DFT results

native-oxide model for ruthenium consisting of a disordered RuO₂ layer on Ru(0001) with 3.8 OH per square nanometre, inhibitor layer of butylphosphonic acid (bound by BuPO3H2 + OH* → PC4H10O3* + H2O), in-plane cell area 1.57 nm², areal density of 0.6 molecules/nm²; r2SCAN+rVV10 (remark: one patch of a glass that a learned potential made; sensitive to the site); mean length of the O-Ru bonds to the surface: 2.03 Å; mean Bader charge of a molecule's largest adsorbed fragment: -0.45 e; change in the cell's dipole moment from the uninhibited surface (positive if its positive end points outward): 0.24 e Å